First-principles data

r²SCAN run on Sr-Au-Al compound SrAuAl (No. 109) finished: net spin moment = 0.00 μB per atom
HSE06 run on strontium thorium arsenide (SrThAs2) (No. 166) finished: net spin moment = 0.00 μB per atom
r²SCAN run on BaO6PbTe (No. 149) finished: net spin moment = 0.00 μB per atom
HSE06+D3 run on bismuth bromide (BiBr3) (No. 167) finished: net spin moment = 0.00 μB per atom
r2SCAN+rVV10 run on strontium lanthanum mercury arsenide (SrLaHg2As3) (No. 11) finished: net spin moment = 0.00 μB per atom
r²SCAN run on Cu-In compound CuIn (No. 191) finished: net spin moment = 0.00 μB per atom
r²SCAN run on ScCuAsBr (P-3m1) finished: net spin moment = 0.00 μB per atom
PBE run on cobalt aluminum vanadium oxide (CoAlV2O8) (No. 8) finished: net spin moment = 0.00 μB per atom
optB86b-vdW run on BrInO (No. 59) finished: net spin moment = 0.00 μB per atom
HSE06 run on ordered K2Mg0.5Zn0.5O2 (No. 23) finished: net spin moment = 0.00 μB per atom
HSE06 run on zircon-type AsO4Sc finished: net spin moment = 0.00 μB per atom
r²SCAN run on thallium tantalum oxide (TlTaO3) (No. 221) finished: net spin moment = 0.00 μB per atom
r²SCAN run on Mg-Zn-Ga compound MgZnGa (No. 187) finished: net spin moment = 0.00 μB per atom
r2SCAN+rVV10 run on barium calcium cadmium antimonide (BaCaCdSb2) (No. 36) finished: net spin moment = 0.00 μB per atom
r²SCAN run on Y-Mg-Ga compound YMgGa (No. 189) finished: net spin moment = 0.00 μB per atom
r²SCAN run on ZrNi2Si2 (I4/mmm) finished: net spin moment = 0.00 μB per atom
BEEF-vdW run on lithium copper silicide (Li15Cu8Si6) (No. 147) finished: net spin moment = 0.00 μB per atom
r²SCAN run on hafnium aluminum nitride (Hf3AlN) (No. 63) finished: net spin moment = 0.00 μB per atom
r²SCAN run on zirconium iron phosphide (ZrFeP) (No. 62) finished: net spin moment = 0.00 μB per atom
r²SCAN run on B2CaO4 (No. 5) finished: net spin moment = 0.00 μB per atom
PBEsol run on Li-Ti-Pd compound LiTiPd2 (No. 225) finished: net spin moment = 0.00 μB per atom
PBEsol run on Th-Ag-Pb compound ThAgPb (No. 186) finished: net spin moment = 0.00 μB per atom
r²SCAN run on BeLi2S4Si (No. 111) finished: net spin moment = 0.00 μB per atom
vdW-DF-cx run on Ge2Sb2Se3Te2 (No. 164) finished: net spin moment = 0.00 μB per atom